Simulation summary

Crystal  Case  Theory  Remark  Shortest bond length Si-O [Å]  Longest bond length Si-O [Å]  Bond length Si-C (to the adsorbate) [Å]
dried amorphous SiO2, with strained, exposed Si and 1.4 free OH per nm²  surface Si atom (bonded to 3 O, and to C of the adsorbate; 1.4 Å below the adsorbate-free surface's top heavy atom) beside reacted AlMe3 (split into C2H6Al (on O) and CH3 (on Si)), coverage 0.69 per nm²  r2SCAN+rVV10  one small patch, and a learned potential made the glass; the surface is metastable, as it has a lower form; other products may be lower  1.61  1.72  1.84